First-principles data

## formation of the CO⁺/SiCl2⁻ ion pair in electron collisions with free SiCl2(CO) molecules
B2GP-PLYP-D3(BJ)//ωB97X-D3(BJ) results
remark: not checked against measurements
thermochemical onset at 0 K: 12.93 eV

## zinc blende ZnO with uncompensated vacancies on 2.08% of the O sites, Zn48O47 periodic cell, no epitaxial constraint, relaxed lattice
HSE06 on r²SCAN+rVV10 geometries results
remark: not checked against measurements
ΔE_v relative to wurtzite (anion alignment): -0.04 eV
conduction-band offset relative to the wurtzite phase, aligned at the anions: -0.11 eV

## PCl2⁻ formation by electron attachment to gas-phase PCl3 with loss of a neutral chlorine atom
r²SCAN-D4//ωB97X-D3(BJ) results
remark: not checked against measurements
thermochemical onset at 0 K: 1.81 eV

## wurtzite-type Al0.67Sc0.33N with yttrium substituted on 8.33% of the cation sites, (0001) film, +1% biaxial strain, one Al28Sc16Y4N48 SQS
DFT-r2SCAN results
remark: not checked against measurements
a lattice parameter: 3.362 Å
c-axis lattice constant: 4.974 Å

## O-vacancy defect in an a-Ga-Zn-O film composition of Ga:Zn = 1:1 (atomic), electron chemical potential at the CBM, ½O2 as the reservoir
HISS results
remark: a learned potential made the glass; not checked against measurements
inter-sample standard deviation of the defect formation energy at its most stable site, charge +2: 0.36 eV
inter-sample standard deviation of the defect formation energy at its most stable site, charge 0: 0.13 eV

## gas-phase dissociative electron attachment e⁻ + TaCl(NMe2) → TaCl + NMe2⁻
B2GP-PLYP-D3(BJ)//ωB97X-D3(BJ) results
remark: not checked against measurements; a ground state's spin is unsure; spin-contaminated
thermochemical onset at 0 K: 3.94 eV

## Si-doped t-ZrO2 (P42/nmc, 6.25% Si on cation sites), in-plane cell vectors of the polar phase's (001) plane scaled by -2% biaxial strain, own orientation of lowest energy, one special quasi-random Zr30Si2O64 cell
r²SCAN+rVV10 results
remark: this method missed its lab check
energy above the polar Pca2_1 film: -52.4 meV per formula unit

## H-atom loss on electron ionization of gaseous RuHCl (products: RuCl⁺ + H + 2 e⁻)
PBE0-D3(BJ)//ωB97X-D3(BJ) results
remark: not checked against measurements; a ground state's spin is unsure
thermochemical onset at 0 K: 10.50 eV